{"formula": "orthorhombic ordered Hg0.5Cd0.5O", "sg": "#58", "case": "(111) slab", "xc": "r²SCAN+rVV10", "surface energy [J/m2]": 0.87}
{"formula": "CsAgFeCrV2O9", "sg": "P21/m", "xc": "r²SCAN", "energy of formation [eV/atom]": -2.14}
{"formula": "orthorhombic KTlBiF6", "sg": "#65", "xc": "r²SCAN", "shear modulus [GPa]": 28, "Young's modulus [GPa]": 73}
{"formula": "β-WB", "sg": "Cmcm", "xc": "r²SCAN", "net moment [μB/atom]": 0.00}